First-principles data

CH3C(CH2)(CH3)N adsorbed on Si-terminated Mo3Si(110) precovered with 14.8 Si per nm², 1.35 nm² cell by rev-vdW-DF2 (remark: the surface itself rearranges; an adsorbed state may be short-lived; the layer has a lower arrangement that the search missed) => nearest-neighbour C_ads–Si_surf distance 1.94 angstrom, nearest-neighbour N_ads–Si_surf distance 1.75 angstrom, d_max(C-C) within the adsorbate 1.56 angstrom, intra-adsorbate C–N bond length 1.51 angstrom
CH₃CHCH₂/C54-TiSi₂(131) (Si/Ti-terminated, axis convention a < b < c) by rev-vdW-DF2 => nearest-neighbour C_ads–Si_surf distance 1.94 angstrom, nearest-neighbour C_ads–Ti_surf distance 2.61 angstrom, nearest-neighbour H_ads–Ti_surf distance 2.05 angstrom, maximum C-H bond length within the adsorbate 1.14 angstrom, length of the C–C bond in the adsorbed state 1.53 angstrom
adsorbed CH₂C(C)NCCHN on Co/Si-terminated CoSi₂(110) by rev-vdW-DF2 => nearest-neighbour C_ads–Si_surf distance 1.85 angstrom, nearest-neighbour C_ads–Co_surf distance 1.92 angstrom, nearest-neighbour N_ads–Si_surf distance 1.75 angstrom, nearest-neighbour N_ads–Co_surf distance 1.91 angstrom, d_max(C-C) within the adsorbate 1.49 angstrom, maximum C-N bond length within the adsorbate 1.42 angstrom
cyclo[CH(SiCl₃)CHCHCHCH]* on Si-terminated Mo₅Si₃(110) by rev-vdW-DF2 => nearest-neighbour C_ads–Si_surf distance 1.92 angstrom, nearest-neighbour C_ads–Mo_surf distance 2.52 angstrom, maximum Cl-Si bond length within the adsorbate 2.06 angstrom, intra-adsorbate Si–C bond length 1.88 angstrom, d_max(C-C) within the adsorbate 1.55 angstrom
CH3 adsorbed on Ru/Si-terminated CsCl-type RuSi(110) precovered with 6.2 CO per nm², A = 0.97 nm² by rev-vdW-DF2 (remark: the surface itself rearranges) => nearest-neighbour C_ads–Si_surf distance 1.90 angstrom, intra-adsorbate C–H bond length 1.10 angstrom